When the La-Pt-In compound La6PtIn3 [Pnnm, no. 58] is calculated with r2SCAN, the N(EF) is 0.89 per eV per atom.